Simulation summary

(101) surface of α-cristobalite SiO2 with a single-silanol density of 4.9 nm⁻², C atom (in CHCl3MoO2; bonded to H and 2 O) of the adsorbed product of the step O-MoCl4* + HCOOH → O-MoCl3(O2CH)* + HCl (earlier: MoCl5 binds at O-H and loses Cl as HCl), surface coverage 0.61 nm⁻² by HSE06 ΔSCF on r²SCAN+rVV10 geometries (remark: not checked against measurements; the product may have lower forms; less sure, as electrons probably drifted into a level that the hole pulls down) => shift in carbon 1s binding energy from that of carbon bonded to H and 2 O in HCOOH vapour -0.60 eV